{"formula": "CoPd2Pt2Ni4", "sg": "Imm2", "xc": "EAM (force field)", "compression modulus [GPa]": 198}
{"formula": "CaInN", "sg": "P4/nmm", "xc": "optB88-vdW", "density of states within about 0.2 eV of the Fermi energy [states/eV per atom]": 0.126}
{"formula": "Al6Pt2TaTi3", "sg": "Imm2, #44", "case": "neutral Ti vacancy (next to 10 Al and 2 Ti), 24-atom cell", "xc": "GGA-PBEsol", "remark": "doubtful: the average over energy may be far from the value at the Fermi level itself, and can even change the other way", "density of states within about 0.4 eV of the Fermi energy [states/eV per atom]": 0.689}
{"formula": "BFe2SiY", "sg": "I4mm, #107", "case": "neutral B vacancy, 25-atom cell", "xc": "GGA-PBEsol", "remark": "doubtful: it relaxed to a cell whose proportions differ from the given one's by over 8%", "density of states within about 0.4 eV of the Fermi energy [states/eV per atom]": 0.865, "spin polarization around the Fermi energy [%]": -26.05, "total magnetization of the cell [μ_B]": 8.146, "largest local spin magnetic moment μ_spin [μ_B]": 1.539}
{"formula": "Ag4AlIn3Se8", "sg": "C2", "xc": "r²SCAN", "atomic volume [Å³ per atom]": 27.2}
{"formula": "HfS6TiZr", "case": "Cl on the S site (next to 2 Hf and 1 Zr) in a sheet, 5.56% Cl", "xc": "LDA", "remark": "doubtful", "workfunction [eV]": 5.54}
{"formula": "Cs2Se4TlV(100) slab", "sg": "I-42m, #121", "case": "12.7 Å film", "xc": "HSE06", "IP [eV]": 5.67}
{"formula": "BrCl", "sg": "Cmcm, #63", "case": "neutral Cl-on-Br antisite, 32-atom cell, Br-rich", "xc": "SOGGA11", "remark": "doubtful: it includes the strain energy of another functional's geometry", "formation enthalpy [eV]": -0.71}
{"formula": "La2O2Sn3Y4", "sg": "I4/mmm, #139", "case": "neutral Y-on-Sn antisite (9-fold site), 33-atom cell", "xc": "SCAN+rVV10", "density of states within about 0.4 eV of the Fermi energy [states/eV per atom]": 0.529}
{"formula": "AsHgSb(11-20) slab", "sg": "R3m, #160", "case": "3.9 Å film", "xc": "GGA-PBEsol", "surface formation energy [J/m^2]": 0.36}
{"formula": "Mg5PtY", "sg": "Cmcm, #63", "case": "Zn on the Pt site, 1 in 6", "xc": "HSE06", "density of states within about 0.4 eV of the Fermi energy [states/eV per atom]": 0.413}
{"formula": "ordered Ga0.75Al0.25N", "sg": "Pmm2, #25", "case": "Si on the N site (next to 1 Al and 3 Ga), 1 in 16", "xc": "r²SCAN", "lattice parameter a [Å]": 3.219, "cell length b [Å]": 6.417, "unit-cell edge length c [Å]": 4.528, "⟨d_NN⟩ (dopant site, 4-fold coordination) [Å]": 2.259, "relative change in volume per atom [%]": 5.062}
{"formula": "ordered Mg0.125Cd0.375Zn0.5O", "sg": "Pm, #6", "xc": "HSE06", "calculated maximum bandgap in the neighbourhood of the Fermi energy [eV]": 1.925, "calculated energy separation between the highest filled and lowest empty states [eV]": 1.925}
{"formula": "Al4CuNi2", "sg": "C2/m, #12", "case": "Fe on the Ni site (site 2 of 2), 25% Fe", "xc": "GGA-PBEsol", "lattice parameter a [Å]": 4.111, "cell length b [Å]": 4.112, "unit-cell edge length c [Å]": 21.48, "⟨d_NN⟩ (dopant site, 8-fold coordination) [Å]": 2.439, "relative change in volume per atom [%]": -0.568}
{"formula": "open-framework Si (Si24)", "case": "Te at a substitutional site (site 2 of 3), 1 in 36", "xc": "GGA-PBEsol", "remark": "doubtful", "total magnetization of the cell [μ_B]": 0.179, "largest local spin magnetic moment μ_spin [μ_B]": 0.019}
{"formula": "SnSiGe2", "sg": "R3m", "case": "Ga substituting for Sn (site 2 of 2), 1 in 8", "xc": "GGA-PBEsol", "energy of substitution [eV]": -0.24}